Calculated properties

According to DD-r2SCAN, the Fe-Zn pair (Fe_{Ga}–Zn_{Ga}) in gallium(III) nitride (GaN) (total spin moment of 4 μB in the 0 charge state and 5 μB in the -1 charge state, with a metastable structure in the 0 charge state) has a transition level above valence band (0/-1) of 0.82 eV and a transition level below conduction band (0/-1) of 2.87 eV. At the HSE level, the P-Y pair (P_{Si}–Y_{Zr}) in zirconium orthosilicate (ZrSiO4) (space group I4_1/amd) (charge +1, spin 1/2, about Cs symmetry, nucleus: P with 4 O at 1.53 to 1.54 Å, part of the defect, 5.29 Å from the atom with the most spin) shows a net spin on the atom (in its Voronoi cell) of 0.000 electrons. At the rev-vdW-DF2 level, a bilayer of ZrSSe (S-Zr-Se from the bottom) on PtSe2 in AbC BaC stacking (sites lettered from the bottom, anions in capitals, strained to a common lattice) (remark: not checked against measurements; sensitive to the choice of valence shells) shows an energy relative to AbC AcB stacking of -16.27 meV per unit cell and an interlayer spacing between the facing atomic planes of 2.991 Å. At the binary-encounter-Bethe (BEB) theory on G0W0 levels//ωB97X-D3(BJ) level, gaseous Mg(thd) (name: (2,2,6,6-tetramethyl-3,5-heptanedionato)magnesium) (remark: not checked against measurements) shows a total electron-impact ionization cross section at 50 eV of 34.0 Å², a total electron-impact ionization cross section at 70 eV of 35.8 Å², a total electron-impact ionization cross section at 100 eV of 34.7 Å², a total electron-impact ionization cross section at 200 eV of 27.5 Å², a total electron-impact ionization cross section at 500 eV of 16.1 Å² and a total electron-impact ionization cross section at 1000 eV of 9.73 Å². At the r²SCAN level, interstitial O next to interstitial O in HfO2 (space group Pca21) (charge +2, at a 3-fold site of O, C1 symmetry, atom: the O with the 2nd shortest nearest-neighbour distance of the defect's 3, with 1 O and 2 Hf as neighbours) shows an on-site force constant (stiffest axis, with all other atoms held) of 28.9 eV/Å², an on-site force constant (middle axis, with all other atoms held) of 26.1 eV/Å² and an on-site force constant (softest axis, with all other atoms held) of 5.92 eV/Å². According to rev-vdW-DF2, an ordered monolayer of the phosphonic acid C6H7O3P (R-PO(OH)2 → RPO3H* + H*, R = phenyl, H* on a surface anion) on clean rutile SnO2(110) slab (4.66 molecules per square nanometre, with 2 in the computational cell) (remark: this kind of calculation missed its lab check; sensitive to the slab's thickness; such tilts were far too large; not every molecule is bonded to the surface; protons moved, so the layer isn't quite the equation's product) has a mean tilt of the tails from the surface normal of 14 degrees. At the r²SCAN level, an O atom (neighbours Ga at 1.84 Å (which has 4 O), Ga at 1.90 Å (5 O), Ga at 1.98 Å (5 O); 2.42 Å from the defect) at an O vacancy with two H 3.5 and 4.1 Å away (charge 0; as two H on metals; the missing O was bonded to 1 In and 2 Ga; the metals nearest to the vacant site are Ga at 2.0 Å, In at 2.0 Å, Ga at 2.3 Å, In at 3.0 Å and In at 3.5 Å) in amorphous In-Ga-O with In:Ga = 1:2 (remark: not checked against measurements; a learned potential made the glass; with the core hole its sign may differ) shows an initial-state O 1s binding-energy shift (relative to its element's mean in the defect-free film) of -0.53 eV and an initial-state O 1s binding-energy shift (relative to the same atom without the defect) of -1.29 eV. At the GGA-PBEsol level, RuAl (CsCl prototype), Σ3 (111)[1-10] symmetric tilt grain boundary, Zr on Ru site (1 solute atom per 0.62 nm²) (remark: not checked against measurements) shows a segregation energy from a substitutional site in bulk RuAl (negative if bound) (most stable site) of -0.33 eV. According to ωB97X-D3(BJ), gaseous Sc(NH2)(OEt)2 (name: amidodiethoxoscandium) has a zero-point energy of 4.495 eV. According to optB88-vdW//rev-vdW-DF2, Ir(cyclo[CCH2CH2CHCHCH2CH2CH])* → Ir* + cyclo[CCH2CH2CHCHCH2CH2CH]* on Ir(111) with 3.9 N/nm² preadsorbed (surface cell area 1.03 nm²) (remark: the same calculation in rev-vdW-DF2 missed its lab check on clean surfaces' barriers; a lower path may have been missed; DFT didn't follow the whole path; the saddle is mainly another motion than the bond's breaking) has an activation barrier from the adsorbed reactant of 2.89 eV. At the harmonic transition-state theory on rev-vdW-DF2 level, the reaction HCOOH* + O* → HCOO* + OH* on Mo(110) precovered with 6.2 O per nm² (1.12 nm² cell) (remark: this method missed its lab check on clean surfaces' barriers; the layer rearranges into a higher form than its reference, and a lower one may exist) shows a log10 of the forward rate constant in s⁻¹ (200 °C, per site at unit coverages) of 11.5, a log10 of the forward rate constant in s⁻¹ (300 °C, per site at unit coverages) of 11.7 and a log10 of the forward rate constant in s⁻¹ (400 °C, per site at unit coverages) of 11.9. At the level of a mean-field microkinetic model on r2SCAN+rVV10//rev-vdW-DF2 (worse than guessing on published processes), thermal ALD of Ni on Ni(111) from Ni(acac)2, then O2, then H2 (doses: 10 Pa for 2 s then 100 Pa for 10 s then 100 Pa for 10 s, with 5 s purges, acac: acetylacetonate) (remark: this model missed its lab check; the model has no sink for the precursor's carbon, so any that stays limits growth; self-limited growth, with solid C favoured) shows a net Ni growth per cycle (100 °C) of 0.27 atoms/nm². At the optB88-vdW//rev-vdW-DF2 level, the reaction 2 Ni(iPr-amd)2(g) + 6 Al(CH3)2Cl(g) → Ni2Al3(s) + 3 Al(CH3)Cl2(g) + 2 HiPr-amd(g) + 2 CH3CHCH2(g) + 2 CH3CCH(g) + 2 CH3CN(g) + 7/2 C2H2(g) + 2 HCN(g) + 12 H2(g) (HiPr-amd: N,N'-diisopropylacetamidine, iPr-amd: N,N'-diisopropylacetamidinate) (remark: this method missed its lab check, putting depositions too far uphill) shows an electronic reaction energy of 19.21 eV, a reaction free energy with each gas at 1 bar (200 °C) of 2.91 eV, a reaction free energy with each gas at 1 bar (300 °C) of 0.15 eV and a reaction free energy with each gas at 1 bar (400 °C) of -2.64 eV. At the DFT-LDA level, ZnO (wurtzite), Cd content 25% of cation sites ((0001) film, -3% biaxial strain, Zn36Cd12O48 SQS cell, homogeneous polarization switching via the h-BN-like structure) (remark: not checked against measurements) shows a switching barrier of 353.8 meV per formula unit, an energy of the reversed state relative to the start, with the dopants left in place of 0.8 meV per formula unit and a spontaneous polarization (half the charge switched along c) of 96.4 μC/cm². At the RPBE//r2SCAN+rVV10 level, the reaction O-Si(OEt)3* + H2O2 → O-Si(OEt)2(OOH)* + EtOH (co-reactant's ligand exchange; following O-H* + Si(OEt)4 → O-Si(OEt)3* + EtOH; the grafted Si is bonded to one O of the surface) on SiO2(101) (α-cristobalite, 4.9 single silanols/nm²) (1.63 nm² supercell) (remark: not checked against measurements) shows an adsorption energy before reaction (negative if bound) of -0.10 eV, a reaction energy (from the separated reactants to the separated products) of 0.09 eV, a reaction energy (from the separated reactants to the separated products, at the best site found) of -0.06 eV, a reaction energy (from the separated reactants to the adsorbed products, before desorption) of -0.10 eV and a desorption energy of the gaseous product of 0.19 eV. According to TASK, near-interfacial nitrogen vacancy in the HfO2/GaN(0001) system (in GaN, 1.5 Å from interface 1 (GaN (0001), Ga face, against HfO2), 4 Ga neighbours) (remark: one site in one model; a metastable level in HSE06; the defect moves or rebonds away from this site; includes a wider rearrangement of the stack; not converged with the cell's size; the same calculation in HSE06 missed its lab check) has a transition level above valence band of GaN (+3/+2) of 1.19 eV. According to HSE, the Al-Li pair (Al_{Zn}–Li_{Zn}) in IGZO (InGaZnO4) (space group P2/m) (Ga and Zn ordered in rows, charge +1, spin 1/2, about C1 symmetry, nucleus: In with 6 O at 2.15 to 2.26 Å, 3.12 Å from the atom with the most spin) (remark: the isotropic part lacks core polarization) has a principal ¹¹⁵In hyperfine value (smallest in size) of -15.1 MHz, a principal ¹¹⁵In hyperfine value (middle in size) of -15.5 MHz and a principal ¹¹⁵In hyperfine value (largest in size) of -16.9 MHz. According to HSE06 on r2SCAN geometries, an In atom (bonded to 5 O; to 6 O without the defect; 2.47 Å from the defect) at an O vacancy (charge +2; the missing O was bonded to 3 In and 1 Zn; nearest metals Zn at 2.1 Å, In at 2.5 Å, In at 2.6 Å, In at 2.8 Å and Zn at 3.1 Å) in a-In–Ga–Zn–O with cation ratio In:Ga:Zn = 5:1:3 (remark: such values missed their lab check, which had only other elements; a learned potential made the glass; includes a lasting rearrangement of the glass) has a quadrupole coupling C_Q of ¹¹⁵In of -233 MHz. According to r²SCAN, an Si2=N• dangling bond near the Si3N4/polar Al0.25Ga0.75N interfaces (4.8 Å into the amorphous Si3N4 from interface 2, the N face, (000-1), of Al0.25Ga0.75N against Si3N4, total charge 0, reaction: N-H + H′2 → N-H′ + HH′) (remark: one path at one site in one model; not checked against measurements) has a reaction energy (final less initial state) of 0.00 eV. At the ωB97X-D3(BJ) level, the intermediate complex on the reactant side of the transition state for the gas-phase insertion RhCl3 + SiHCl → Rh(SiHCl2)Cl2 (2S+1 = 1) shows a Rh-Cl distance (additional bond between the two reactants) of 2.39 Å, a Rh-Cl Mayer bond order (additional bond between the two reactants) of 0.56 and a total Hirshfeld charge on the first reactant's atoms of 0.06 e. According to ωB97X-D3(BJ), the gas-phase TS for protolytic formation of Ta(CH3O)2Cl3 from Ta(CH3O)Cl4 and CH3OH with release of HCl (singlet pathway) has a magnitude of the imaginary frequency of 387 cm-1 and a total Hirshfeld charge on the first reactant's atoms of -0.02 e. At the rev-vdW-DF2 level, an ordered monolayer of the phosphonic acid C6H2F5O3P (R-PO(OH)2 → RPO3H* + ½ H2, R = pentafluorophenyl) on pristine (100) face of TiN (2.8 molecules per square nanometre, with 1 in the computational cell) shows a mean number of bonds to the surface of 2 per molecule and a mean bond length from the molecule's O to the surface's Ti of 2.09 Å. According to RPBE, vanadium monocarbide (VC) (space group Fm-3m) (tensile axis ∥ [111], all other σij = 0) (remark: the same calculation in r2SCAN missed its lab check; in r2SCAN an instability sets in before the peak) has an ideal tensile strength (first peak of the true stress) of 76.3 GPa. According to PBE0-D3(BJ) on r2SCAN+rVV10 geometries, one HF molecule in a-GeO2 (remark: not checked against measurements; a learned potential made the glass) has a solution energy at the lowest site (from the free gas, negative if bound, median over 5 cells) of -0.50 eV. At the r²SCAN level, an extra Ru atom in amorphous ZrSiO4 (charge +2, mean over cells' lowest sites) (remark: this method missed its lab check; a learned potential made the glass) shows a distance from Ru to its nearest atom of 1.96 Å. At the ωB97X-D3(BJ) level, the vapor-phase exchange reaction of Ti(CH3)Cl3 with SiH3N(CH3)2 yielding Ti(N(CH3)2)Cl3 and SiH3CH3 shows a reaction entropy at 298 K and 1 bar of -12.4 J/(mol K) and a zero-point contribution to the reaction enthalpy of 2.7 kJ/mol. According to HSE06 on r2SCAN geometries, an O atom (bonded to 2 In, 1 Ga and 1 Zn; 2.90 Å from the defect) at interstitial H (charge -1; as H on metal; nearest metals In at 1.8 Å, Ga at 1.9 Å, In at 2.5 Å, Zn at 2.6 Å and In at 3.2 Å) in amorphous In-Ga-Zn oxide (In:Ga:Zn = 2:3:1) (remark: such values missed their lab check; a learned potential made the glass; usually not the lowest form at this charge; the sign means little, as η is near 1) has a quadrupole coupling C_Q of ¹⁷O of 2.91 MHz. At the r²SCAN level, interstitial Br in MoN (space group Pnma) (another low site, Br takes a site of N and pushes that atom out, Br next to 6 Mo and 9 N, host N displaced off the lattice sites, 0.12 Å from the nearest ideal N site) shows a shortest Br-Mo distance of 2.40 Å and a shortest Br-N distance of 2.84 Å. According to LAK on r2SCAN geometries, an H atom (of a hydroxyl; nearest O at 0.986 and 2.78 Å; its O has Zn at 2.03 Å (which has 4 O), In at 2.28 Å (5 O), In at 2.28 Å (5 O)) at an O vacancy holding two H (charge 0; as one H on metal and a hydroxyl; the missing O was bonded to 2 In and 1 Ga; nearest metals Ga at 1.9 Å, In at 2.3 Å, In at 2.5 Å, Zn at 3.2 Å and Zn at 3.8 Å) in a-In–Ga–Zn–O with cation ratio In:Ga:Zn = 5:1:6 (remark: such values missed their lab check, which had only other elements; a learned potential made the glass; it may ionize in a larger cell) has a quadrupole coupling C_Q of ²H of 0.242 MHz and a field-gradient asymmetry η of 0.02. According to r2SCAN + Landauer transport, P-for-Si substitution at the (111) twin boundary of MnP-structure NiSi (solute coverage 2.63 atoms/nm²) (remark: this method missed its lab check on pure metals' clean boundaries; may not be converged) has a specific resistance added to the clean boundary's of 0.010 fΩ m², a specific resistance of 1.56 fΩ m², a mean electron reflection probability of 48.9 % and a Landauer conductance per area of 0.3130 ×10¹⁵ S/m². According to r²SCAN, tungsten carbide (WC) (space group P-6m2) (WC structure, uniaxial tensile stress along [2-1-10] superimposed on a constant 4 GPa hydrostatic pressure, stress and strain measured from the pressurized state) has a transverse strain (perpendicular to the load and to [0001], at 1% tensile strain) of -0.3 %, a transverse strain (perpendicular to the load and to [0001], at 2.5% tensile strain) of -0.8 %, a transverse strain (perpendicular to the load and to [0001], at 5% tensile strain) of -1.5 %, a transverse strain (perpendicular to the load and to [0001], at 7.5% tensile strain) of -2.3 %, a transverse strain (perpendicular to the load and to [0001], at 10% tensile strain) of -2.9 % and a transverse strain (perpendicular to the load and to [0001], at 12.5% tensile strain) of -3.7 %. According to HSE, N on C's site next to O on C's site in 4H-SiC (space group P63mc) (on the hexagonal site of C and the hexagonal site of C, net spin 1 μB at charge +2 and 0 μB at charge +1, in a metastable form at charge +1) (remark: the pair isn't bound at some charges; such barriers missed their lab check, and real ones can be far lower) has a classical capture barrier from the configuration-coordinate curves (hole capture at charge +1) of 0.10 eV and a Marcus capture barrier (hole capture at charge +1) of 0.25 eV.